Computed values

## alpha-Nb2C (space group Pnma), W_Nb defect (site 2 of 2), 1 in 16
PBEsol results
substitution energy: 0.42 eV

## monoclinic V5S8 (vanadium sulfide) (space group C2/m), Ga_S defect (site 2 of 3), 3.12% Ga
PBEsol+DMFT results
largest lasting moment of a d shell in the paramagnet: 1.962 μB
largest instantaneous moment of a d shell: 2.412 μB